Simulation summary

| crystal | space group | case | method | remark | result |
|---|---|---|---|---|---|
| Li2ZrBr6 | P-31m | - | MACE-MPA-0+D3(BJ) (machine-learned potential) | - | VRH shear modulus G 11.07 GPa; VRH Young's modulus 27.75 GPa; elastic constant C11 45.21 GPa; elastic constant C12 10.77 GPa; elastic constant C13 5.97 GPa; elastic constant C33 35.39 GPa |
| Cs6O2ClBr | Cmmm | - | r2SCAN | - | VRH shear modulus G 6.64 GPa; VRH Young's modulus 17.68 GPa; Poisson's ratio (Voigt–Reuss–Hill average) 0.332; longitudinal sound speed in the polycrystalline material 2.504 km s⁻¹; polycrystalline transverse sound velocity 1.255 km s⁻¹ |
| La3CoO | Pm-3m | - | MACE-MPA-0 (machine-learned potential) | - | VRH shear modulus G 21.54 GPa; VRH Young's modulus 57.21 GPa; elastic constant C11 88.14 GPa; elastic constant C12 39.14 GPa; elastic constant C44 19.76 GPa; Poisson's ratio (Voigt–Reuss–Hill average) 0.328 |
| NaBiSn2O6 | C2/m | - | MACE-MPA-0 (machine-learned potential) | - | VRH shear modulus G 27.57 GPa; VRH Young's modulus 69.41 GPa; Poisson's ratio (Voigt–Reuss–Hill average) 0.259; longitudinal sound speed in the polycrystalline material 3.908 km s⁻¹; polycrystalline transverse sound velocity 2.229 km s⁻¹; Debye temperature from elastic wave velocities 287.3 K |
| SbFeO3 | Pnma | - | PET-OMat-S (machine-learned potential) | not the ground state | VRH shear modulus G 64.80 GPa; VRH Young's modulus 168.4 GPa; Poisson's ratio (Voigt–Reuss–Hill average) 0.299; longitudinal sound speed in the polycrystalline material 6.040 km s⁻¹; polycrystalline transverse sound velocity 3.232 km s⁻¹; Debye temperature from elastic wave velocities 468.4 K |
| Mg5CoNi2O8 | P4/mmm | - | r2SCAN | not the ground state | VRH shear modulus G 115.8 GPa; VRH Young's modulus 286.7 GPa; elastic constant C11 341.7 GPa; elastic constant C12 113.3 GPa; elastic constant C13 102.0 GPa; elastic constant C33 322.8 GPa |
| MgPb3Sn2S6 | P3m1 | - | PBEsol | - | VRH shear modulus G 32.44 GPa; VRH Young's modulus 83.04 GPa; elastic constant C11 99.21 GPa; elastic constant C12 38.58 GPa; elastic constant C13 48.72 GPa; elastic constant C33 95.53 GPa |
| Ru5Pt3 | C2/m | - | SevenNet-0 (machine-learned potential) | - | VRH shear modulus G 41.43 GPa; VRH Young's modulus 118.7 GPa; Poisson's ratio (Voigt–Reuss–Hill average) 0.432; longitudinal sound speed in the polycrystalline material 4.732 km s⁻¹; polycrystalline transverse sound velocity 1.637 km s⁻¹; Debye temperature from elastic wave velocities 226.5 K |
| MoV2Te4 | C2/m | - | PET-OMat-S (machine-learned potential) | - | VRH shear modulus G 20.80 GPa; VRH Young's modulus 55.22 GPa; Poisson's ratio (Voigt–Reuss–Hill average) 0.328; longitudinal sound speed in the polycrystalline material 3.397 km s⁻¹; polycrystalline transverse sound velocity 1.720 km s⁻¹; Debye temperature from elastic wave velocities 199.3 K |
| CsInTe | Cmcm | - | PET-OMat-S (machine-learned potential) | - | VRH shear modulus G 8.16 GPa; VRH Young's modulus 20.60 GPa; Poisson's ratio (Voigt–Reuss–Hill average) 0.262; longitudinal sound speed in the polycrystalline material 2.327 km s⁻¹; polycrystalline transverse sound velocity 1.322 km s⁻¹; Debye temperature from elastic wave velocities 123.5 K |
| Fe3Ir5 | P2/m | - | MACE-MPA-0 (machine-learned potential) | - | VRH shear modulus G 154.2 GPa; VRH Young's modulus 383.3 GPa; Poisson's ratio (Voigt–Reuss–Hill average) 0.243; longitudinal sound speed in the polycrystalline material 5.147 km s⁻¹; polycrystalline transverse sound velocity 2.999 km s⁻¹; Debye temperature from elastic wave velocities 414.3 K |
| Nb2Co3Sn2 | R3m | - | PET-OMat-S (machine-learned potential) | - | VRH shear modulus G 42.72 GPa; VRH Young's modulus 117.9 GPa; elastic constant C11 225.5 GPa; elastic constant C12 146.8 GPa; elastic constant C13 120.7 GPa; elastic constant C33 246.3 GPa |
| WCrOs | Imma | - | PET-OMat-S (machine-learned potential) | - | VRH shear modulus G 94.89 GPa; VRH Young's modulus 256.9 GPa; Poisson's ratio (Voigt–Reuss–Hill average) 0.353; longitudinal sound speed in the polycrystalline material 5.042 km s⁻¹; polycrystalline transverse sound velocity 2.400 km s⁻¹; Debye temperature from elastic wave velocities 331.0 K |
| CoNi2Cu2 | P-3m1 | - | MACE-MPA-0 (machine-learned potential) | - | VRH shear modulus G 78.02 GPa; VRH Young's modulus 204.3 GPa; elastic constant C11 305.1 GPa; elastic constant C12 139.3 GPa; elastic constant C13 100.3 GPa; elastic constant C33 318.0 GPa |
| In3PAs2 | P-3m1 | - | PBEsol | - | VRH shear modulus G 29.52 GPa; VRH Young's modulus 78.30 GPa; elastic constant C11 114.7 GPa; elastic constant C12 49.45 GPa; elastic constant C13 62.16 GPa; elastic constant C33 99.18 GPa |
| Hf2GaN | R-3m | - | MACE-MPA-0 (machine-learned potential) | - | VRH shear modulus G 60.73 GPa; VRH Young's modulus 159.6 GPa; elastic constant C11 229.9 GPa; elastic constant C12 85.32 GPa; elastic constant C13 109.6 GPa; elastic constant C33 221.3 GPa |
| AgCuZnSnSe4 | P1 | - | PET-OMat-S (machine-learned potential) | - | VRH shear modulus G 18.83 GPa; VRH Young's modulus 50.27 GPa; ω_max(Γ) of the simulation cell 218.3 1/cm; configurational energy (I-4 ordering taken as zero) -3.594 meV atom⁻¹; Poisson's ratio (Voigt–Reuss–Hill average) 0.335; longitudinal sound speed in the polycrystalline material 3.723 km s⁻¹ |
| Nb4Mn4Ni4Tl3Ga | P-43m | keeping the Nb4Mn4Ni4Al3Ga lattice | MACE-MPA-0 (machine-learned potential) | - | VRH shear modulus G 80.93 GPa; VRH Young's modulus 217.2 GPa; elastic constant C11 292.3 GPa; elastic constant C12 197.4 GPa; elastic constant C44 115.8 GPa; Poisson's ratio (Voigt–Reuss–Hill average) 0.342 |
| KZnCoH6 | P312 | on the lattice of RbZnCoH6 | r2SCAN | - | VRH shear modulus G 15.98 GPa; VRH Young's modulus 41.08 GPa; elastic constant C11 90.47 GPa; elastic constant C12 32.09 GPa; elastic constant C13 5.86 GPa |
| V2FePt9 | P4/mmm | - | PET-OMat-S (machine-learned potential) | - | VRH shear modulus G 89.38 GPa; VRH Young's modulus 236.2 GPa; elastic constant C11 302.6 GPa; elastic constant C12 181.8 GPa; elastic constant C13 180.5 GPa; elastic constant C33 290.2 GPa |
| NbVAu8Ag2 | P4/mmm | - | PET-OMat-S (machine-learned potential) | - | VRH shear modulus G 27.39 GPa; VRH Young's modulus 76.52 GPa; elastic constant C11 159.2 GPa; elastic constant C12 86.51 GPa; elastic constant C13 118.0 GPa; elastic constant C33 156.9 GPa |
| Fe7Mn3 | P3m1 | - | MEAM (force field) | - | VRH shear modulus G 41.93 GPa; VRH Young's modulus 115.8 GPa; elastic constant C11 222.7 GPa; elastic constant C12 142.9 GPa; elastic constant C13 117.1 GPa; elastic constant C33 254.7 GPa |
| Al4MnPd5 | P4/mmm | - | SevenNet-l3i5 (machine-learned potential) | not the ground state; doubtful: it relaxed to a cell whose proportions differ from the given one's by over 8% | VRH shear modulus G 27.52 GPa; VRH Young's modulus 77.26 GPa; elastic constant C11 173.6 GPa; elastic constant C12 128.9 GPa; elastic constant C13 126.7 GPa; elastic constant C33 130.5 GPa |
| UCr2 | Imma | - | SevenNet-0 (machine-learned potential) | doubtful: the cell is unstable against strain in DFT | VRH shear modulus G 25.05 GPa; VRH Young's modulus 71.87 GPa; Poisson's ratio (Voigt–Reuss–Hill average) 0.435; longitudinal sound speed in the polycrystalline material 4.161 km s⁻¹; polycrystalline transverse sound velocity 1.414 km s⁻¹; Debye temperature from elastic wave velocities 193.7 K |
| TiPdZn6 | C2/m | - | PET-OMAD-S (machine-learned potential) | - | VRH shear modulus G 41.38 GPa; VRH Young's modulus 110.9 GPa; Poisson's ratio (Voigt–Reuss–Hill average) 0.340; longitudinal sound speed in the polycrystalline material 4.593 km s⁻¹; polycrystalline transverse sound velocity 2.264 km s⁻¹; Debye temperature from elastic wave velocities 313.6 K |
| YTiCu6 | Pmm2 | - | SevenNet-l3i5 (machine-learned potential) | - | VRH shear modulus G 25.53 GPa; VRH Young's modulus 70.63 GPa; Poisson's ratio (Voigt–Reuss–Hill average) 0.383; longitudinal sound speed in the polycrystalline material 4.292 km s⁻¹; polycrystalline transverse sound velocity 1.868 km s⁻¹; Debye temperature from elastic wave velocities 256.4 K |
| PtSSe | P63mc | - | rev-vdW-DF2 | - | VRH shear modulus G 27.18 GPa; VRH Young's modulus 68.70 GPa; elastic constant C11 154.2 GPa; elastic constant C12 57.86 GPa; elastic constant C13 24.13 GPa |
| La5Ga2Sn | I4/mcm | - | PET-OMat-S (machine-learned potential) | - | VRH shear modulus G 14.92 GPa; VRH Young's modulus 39.74 GPa; elastic constant C11 68.08 GPa; elastic constant C12 25.86 GPa; elastic constant C13 34.26 GPa; elastic constant C33 39.84 GPa |
| SrAgAl | P-62m | keeping the SrAgIn lattice | PET-MAD-S 1.6 (machine-learned potential) | - | VRH shear modulus G 15.29 GPa; VRH Young's modulus 39.89 GPa; elastic constant C11 41.77 GPa; elastic constant C12 26.85 GPa; elastic constant C13 26.01 GPa; elastic constant C33 72.40 GPa |
| In5AlN4P2 | R3 | - | PET-OMAD-S (machine-learned potential) | - | VRH shear modulus G 42.19 GPa; VRH Young's modulus 111.0 GPa; elastic constant C11 154.8 GPa; elastic constant C12 72.43 GPa; elastic constant C13 62.61 GPa; elastic constant C33 200.4 GPa |
| Cu5O8 | F-43m | - | PET-OMat-S (machine-learned potential) | - | VRH shear modulus G 30.53 GPa; VRH Young's modulus 83.98 GPa; elastic constant C11 131.6 GPa; elastic constant C12 102.3 GPa; elastic constant C44 49.70 GPa; Poisson's ratio (Voigt–Reuss–Hill average) 0.375 |
| Mn2Fe3Pd2Ni3 | P4/mmm | - | PET-OMat-S (machine-learned potential) | - | VRH shear modulus G 66.45 GPa; VRH Young's modulus 175.9 GPa; elastic constant C11 264.2 GPa; elastic constant C12 68.67 GPa; elastic constant C13 151.5 GPa; elastic constant C33 244.1 GPa |